RhO(CH2CHCHCH2)* → Rh(CH2CHCHCH2)* + O* on Rh(100) by r2SCAN+rVV10//rev-vdW-DF2 (remark: the same calculation in rev-vdW-DF2 missed its lab check) -> activation energy (Ea) relative to the adsorbed reactant state 0.22 eV
CH3CH2OH* → CH3CHOH* + H* reaction on toluene-precovered (1.1 toluene/nm²) Mo(110), lateral cell area: 1.75 nm² by RPBE//rev-vdW-DF2 -> activation energy (Ea) relative to the adsorbed reactant state 0.84 eV, reverse barrier height, Eb,rev, from products at infinite separation on the surface 1.05 eV
reaction Ru(dmpd)2* → Ru(dmpd)* + dmpd* on Ru(0001) precovered with 7.5 O per nm², 1.59 nm² cell, dmpd: 2,4-dimethylpentadienyl by optB88-vdW//rev-vdW-DF2 (remark: the same calculation in rev-vdW-DF2 missed its lab check on clean surfaces' barriers; the barrier may be far too high, as the path may not begin at the reactant's lowest pose; DFT didn't follow the whole path; the saddle is mainly another motion than the bond's breaking) -> activation energy (Ea) relative to the adsorbed reactant state 0.99 eV
CH3N(CH3)CH2CH(ads) → CH3N(CH3)CHCH(ads) + H(ads) on CoSi2(110) with mixed Co/Si termination by r2SCAN+rVV10//rev-vdW-DF2 (remark: the same calculation in rev-vdW-DF2 missed its lab check) -> activation energy (Ea) relative to the adsorbed reactant state 0.62 eV
reaction IrCp(CO)2* → IrCp(CO)* + CO* on Ir(111) precovered with 3.7 NH per nm², lateral cell area: 1.61 nm² by r2SCAN+rVV10//rev-vdW-DF2 (remark: the same calculation in rev-vdW-DF2 missed its lab check on clean surfaces' barriers; an adsorbate's ring lies on the surface, and has nearly left its metal; the layer has a lower arrangement that the search missed; the search may have missed a lower arrangement of the layer) -> activation energy (Ea) relative to the adsorbed reactant state 0.46 eV
the reaction cyclo[C(CH2CH3)CH2CH2CHCH]* → EtCpH* + H* on Al/Ru-terminated RuAl(110), EtCpH: 1-ethylcyclopentadiene by rev-vdW-DF2 (remark: this method missed its lab check) -> activation energy (Ea) relative to the adsorbed reactant state 0.21 eV
the reaction CH3CCHCCH2* → CH2CCH* + CH3C* on Al/Cu-terminated θ-CuAl2(101) by RPBE//rev-vdW-DF2 (remark: the surface itself rearranges; a much lower path may exist) -> activation energy (Ea) relative to the adsorbed reactant state 1.98 eV
*CH2NH → *CHNH + *H on NiAl(100) (Al-terminated) by rev-vdW-DF2 (remark: this method missed its lab check) -> activation energy (Ea) relative to the adsorbed reactant state 0.78 eV, apparent activation energy relative to the gas-phase reactant -2.06 eV
Hf(NH3)F4* fragmentation step giving HfF4* + NH3* on a HfN(100) slab with an Hf/N mixed termination by r2SCAN+rVV10//rev-vdW-DF2 (remark: the same calculation in rev-vdW-DF2 missed its lab check) -> activation energy (Ea) relative to the adsorbed reactant state 1.03 eV